HSE06 gives monoclinic AgInTeS(11$\bar{1}$) (Cc, No. 9) (top layer Te, then In, Te and In, from the bulk band edges) a valence band maximum below the vacuum level of 5.62 eV.
r²SCAN gives a (001) slab of orthorhombic ZnSn$_{2}$O$_{5}$ (zinc tin oxide) (Cmcm, No. 63) (top layer ZnO, then O, from the bulk band edges) a valence band maximum below the vacuum level of 5.88 eV.
r²SCAN+rVV10 predicts that a (010)-oriented surface of C12H8AgN2O4 (P21/c) (outermost layer H (out of CH), subsurface N, a half layer of C, O (out of CO), H, a half layer of C, C (out of CO), a half layer of C, C, C (out of CH) and H, from the bulk band edges) has a valence band maximum below the vacuum level of 6.64 eV.
r²SCAN predicts that orthorhombic ordered Cd$_{0.5}$Zn$_{0.5}$S(100) (Pmc2$_{1}$, No. 26) (top layer ZnS, then CdS, from the bulk band edges) has a valence band maximum below the vacuum level of 6.42 eV.
r²SCAN+rVV10 predicts that triclinic C$_{20}$H$_{28}$N$_{4}$NiO$_{14}$(001) (P$\bar{1}$, No. 2) (top layer H, then H (out of CHO), HN (out of H$_{2}$N), H (out of H$_{2}$N), C, CO (out of CHO), H, H and C, from the bulk band edges) has a valence band maximum below the vacuum level of 4.23 eV.
r²SCAN predicts that the (101) surface of BaNd2PtO5 (P4/mbm) (ending in Nd over 2 O, from the bulk band edges) (remark: 4f levels left out) has a valence band maximum below the vacuum level of 4.09 eV.
HSE06 gives rhombohedral BaNi$_{2}$(PO$_{4}$)$_{2}$(0001) (R$\bar{3}$, No. 148) (top layer a half-occupied layer of Ba, then O, from the bulk band edges) a valence band maximum below the vacuum level of 5.76 eV.
HSE06 predicts that triclinic H$_{5}$As$_{3}$O$_{10}$(01$\bar{1}$) (P$\bar{1}$, No. 2) (top layer a half-occupied layer of H, then H and O, from the bulk band edges) has a valence band maximum below the vacuum level of 8.69 eV.
r²SCAN gives tetragonal Be$_{2}$SnSiP$_{4}$(001) (I$\bar{4}$, No. 82) (top layer a half-occupied layer of BeSn, then 2 P, from the bulk band edges) a valence band maximum below the vacuum level of 5.02 eV.
r²SCAN+U gives a (1$\bar{1}$1) slab of triclinic Ni$_{9}$O$_{10}$ (nickel oxide) (P$\bar{1}$, No. 2) (top layer O, then Ni, O, Ni, O and Ni, from the bulk band edges) a valence band maximum below the vacuum level of 5.72 eV.
HSE06 predicts that a (101) slab of orthorhombic Ag$_{2}$ZnFeF$_{7}$ (silver zinc iron fluoride) (Imma, No. 74) (top layer 2 F, then 2 F and AgZn$_{2}$Fe, from the bulk band edges) has a valence band maximum below the vacuum level of 7.68 eV.
r²SCAN+rVV10 gives triclinic ZnSb$_{2}$F$_{12}$(001) (P$\bar{1}$, No. 2) (top layer F, then F, F and Sb, from the bulk band edges) a valence band maximum below the vacuum level of 11.20 eV.